First-principles data

| crystal | space group | theory | density [g/cm³] | energy above competing phases [meV/atom] | states at Fermi level [per eV per atom] |
|---|---|---|---|---|---|
| Sb4Te2S | R-3m | rev-vdW-DF2 | 6.08 | 8 | 0.02 |